r²SCAN gives Hf15MoC16 (R-3m) a calculated E_gap of 0.00 eV.